First-principles data

Crystal & Space group & Functional & Result \\
\hline
Be$_2$ZrS & P4/nmm & a learned potential, which relaxed it where DFT didn't & volume after relaxation with a machine-learning potential only 13.05 Å³/atom; energy of formation from structural optimisation using only a machine-learning force field -0.864 eV/atom; energy above hull after MLIP-only relaxation 135 meV per atom \\
Au$_2$Pd$_3$ & C2/m & r²SCAN+rVV10 & occupied Au d-band center -3.93 eV \\
HfAuRbTe$_3$ & P$\bar{1}$ & r²SCAN+rVV10 & incompressibility 28 GPa \\
La$_2$PoI$_2$ & R$\bar{3}$m & r²SCAN+rVV10 & depth of the highest occupied state below the vacuum level in an isolated layer 3.65 eV; vacuum level offset ΔE$_{vac}$ between the two sides of an isolated layer 0.00 eV; calculated bulk-to-monolayer band-gap widening 0.00 eV; net magnetic moment per unit area of a freestanding monolayer 0 μB per nm²; area-normalized exfoliation energy 12.7 meV/Å² \\
zinc germanium nitride & I$\bar{4}$2d & r2SCAN & total magnetic moment per atom 0.0 Bohr magnetons per atom \\
VTiSb & P6$_3$/mmc & PBE & density 7.09 g cm⁻³; energy relative to competing phases 264 meV per atom; cohesion energy 4.56 eV/atom; DOS at the Fermi level 0.94 per eV per atom \\
MnPO$_4$·6H$_2$O & Cc & r²SCAN+U+rVV10 & density 2.30 g cm⁻³; energy relative to competing phases 34 meV per atom \\
ScGa(BO3)2 & R-3 & PBE & E$_{form}$ -2.6 eV/atom \\